First-principles data

r²SCAN + spin-orbit coupling gives Fe2MoV (P4/mmm) a magnetic anisotropy constant of 0.34 MJ/m³, a magnetic anisotropy energy of 0.037 meV per magnetic atom, a magnetic anisotropy field of 1.2 T, a magnetic hardness parameter of 0.90, a bound on the energy product of 106 kJ/m³ and a spin magnetisation of 0.73 T. r²SCAN gives Y5Mn2C7 (Cmmm) a resistivity times mean free path along worst axis of 177 ×10⁻¹⁶ Ω m². r²SCAN gives AgIr2La2 (Immm) a unscreened plasma energy of free electrons of 3.70 eV, a least unscreened plasma energy over polarisations of 3.43 eV, a lowest plasmon of 12.26 eV, a sunlight absorbed by an opaque piece of 48 %, a daylight through a 10 nm film of 28 % and a width of hyperbolic range of 0.00 eV. r²SCAN gives Al3O2Sc9 (P-3m1) a mean Bader basin volume (Sc) of 13.5 Å³, a mean Bader basin volume (Al) of 35.3 Å³ and a mean Bader basin volume (O) of 12.0 Å³. r²SCAN+rVV10 predicts that C7H14N4O5S (P1) has an elastic constant (C24) of 3.4 GPa, an elastic constant (C25) of 1.6 GPa, an elastic constant (C26) of 11.5 GPa, an elastic constant (C34) of -0.2 GPa, an elastic constant (C35) of 4.0 GPa and an elastic constant (C36) of 1.4 GPa. r²SCAN gives SrIrPt (Imma) a nearest neighbours (Ir–Ir) of 2.68 Å, a nearest neighbours (Ir–Pt) of 2.75 Å and a nearest neighbours (Sr–Pt) of 3.17 Å. r²SCAN gives Bi2ClLaO4 (P4/mmm) a volume of 18 Å³ per atom. r²SCAN gives afwillite (Ca3Si2O6(OH)2·2H2O) an elastic constant (C44) of 25.4 GPa, an elastic constant (C55) of 29.1 GPa, an elastic constant (C66) of 39.9 GPa, an elastic constant (C15) of 8.7 GPa, an elastic constant (C25) of 6.4 GPa and an elastic constant (C35) of 3.5 GPa. r²SCAN shifted to the HSE06 gap gives Sc2Se3 (scandium(III) selenide) (Fddd) a calculated onset above band gap of 0.85 eV, an onset of direct absorption at 10 per μm of 2.64 eV, a direct absorption at 589 nm of 0.054 per μm and an efficiency of an ideal solar cell 0.5 μm thick by direct absorption of 10.3 %. r²SCAN+rVV10 shifted to the HSE06 gap predicts that CdSnBr4 (C2/m) has a refractive index at 589 nm (nearly perpendicular to the bc plane) of 2.23, a refractive index at 589 nm (along b) of 2.30 and a refractive index at 589 nm (at 7° from c) of 2.34. HSE predicts that K3NaSe4 (Immm) has a calculated band gap of 1.3 eV. HSE gives As2Sr4Te (Fd-3m) a calculated band gap of 1.9 eV.